Computed values

Crystal & Symmetry & System & Functional & Remark & Result \\
\hline
SnPbSi3CGe4 & Cm & (010) surface, 7.8 Å film & DFT (r2SCAN) & - & workfunction 4.35 eV \\
orthorhombic Li$_4$GeS$_4$ (lithium thiogermanate) & Cmcm & - & vdW-DF & - & electron effective mass 0.72 m_0 \\
Hf2CN & R-3m & neutral C-on-N antisite, 28-atom cell & DFT (r2SCAN) & - & average DOS within approximately ±0.4 eV of the Fermi level 0.202 states/eV per atom \\
tetragonal Sn$_3$N$_4$ (tin nitride) & I4$_1$/amd & In$_{Sn}$ center (4-fold site), site fraction 1/12 & DFT (r2SCAN) & - & cell parameter a 6.407 Å; lattice parameter c 9.085 Å; average distance from the dopant site to its 4 nearest neighbors 2.155 Å; change in average atomic volume 0.785 % \\
monoclinic HfZrS$_4$ & P2/m & As$_{S}$ center (next to 1 Hf and 2 Zr), (100) biaxial strain ε = +2% ({0001} in hexagonal indices), substitution fraction 1/16 & r2SCAN+rVV10 & doubtful: it includes the strain energy of another functional's geometry & substitution energy E$_{sub}$ 3.01 eV \\
trigonal Ti$_4$Cr$_2$CN & P$\bar{3}$m1 & - & DFT-PBE & - & cell parameter a 2.960 Å; lattice parameter c 13.54 Å \\
1T-PtSSe & - & atomically thin sheet, 1 layer thick & DFT-PBEsol & doubtful & EA 4.16 eV \\
trigonal MgCdTe$_2$(11$\bar{2}$0) & P3m1 & d$_{slab}$ = 9.2 Å & WC & - & IP 5.62 eV \\